Simulation summary

crystal  system  method  remark  result
gas-phase reaction SiCl(CH3)3 + Si(CH3)(OSiH3)3 → Si(CH3)4 + SiCl(OSiH3)3  second reactant: a molecular model of a methyl; surface modeled: a low-k organosilicate  ωB97M-V//ωB97X-D3(BJ)  not checked against measurements; another of the model's groups binds in the highest saddle, which may lie too low  singlet TS enthalpy at 298 K with respect to the isolated reactants (step 2 of 2) 221.4 kJ mol⁻¹
exchange reaction Rh(CH2CHCH2)(CO)2(g) + BH3(g) → RhH(CO)2(g) + BH2CH2CHCH2(g)  -  CCSD(T)//ωB97X-D3(BJ)  not checked against measurements; its basis overbinds saddles with such heavy atoms, so the barrier is probably too low  singlet TS enthalpy at 298 K with respect to the isolated reactants (step 1 of 2) -17.1 kJ mol⁻¹
bimolecular oxidative-addition reaction between RhCl(PF3)(g) and SiH4(g) producing RhH(SiH3)Cl(PF3)(g)  -  ωB97M-V//ωB97X-D3(BJ)  this method missed its lab check on activation energies  enthalpy change from the isolated reactants to the transition state of step 2 of 2 on the S = 1 surface at 298 K 62.1 kJ mol⁻¹
exchange reaction Rh(CH2CHCH2)3(g) + AlCl3(g) → Rh(CH2CHCH2)2Cl(g) + Al(CH2CHCH2)Cl2(g)  -  PBE0-D3(BJ)//ωB97X-D3(BJ)  not checked against measurements  singlet TS enthalpy at 298 K with respect to the isolated reactants (step 1 of 2) -56.5 kJ mol⁻¹
exchange reaction MoF6(g) + AlH3(g) → MoHF5(g) + AlH2F(g)  -  PBE0-D3(BJ)//ωB97X-D3(BJ)  not checked against measurements  singlet TS enthalpy at 298 K with respect to the isolated reactants (step 2 of 2) -91.9 kJ mol⁻¹
exchange reaction BCl3(g) + BH3(g) → BHCl2(g) + BH2Cl(g)  -  PW6B95-D3(BJ)//ωB97X-D3(BJ)  not checked against measurements  singlet TS enthalpy at 298 K with respect to the isolated reactants (step 2 of 2) -22.8 kJ mol⁻¹
gas-phase silylation Pt(CH3)2(cod) + SiH4 → Pt(SiH3)(CH3)(cod) + CH4  cod: 1,5-cyclooctadiene  PBE0-D3(BJ)//ωB97X-D3(BJ)  not checked against measurements  singlet TS enthalpy at 298 K with respect to the isolated reactants (step 1 of 2) 51.2 kJ mol⁻¹
gas-phase oxygen atom transfer reaction WO3 + CO → WO2 + CO2  -  r2SCAN-D4//ωB97X-D3(BJ)  the same calculation in ωB97M-V missed its lab check on activation energies; DFT didn't confirm the whole path  singlet TS enthalpy at 298 K with respect to the isolated reactants (step 1 of 2) -87.2 kJ mol⁻¹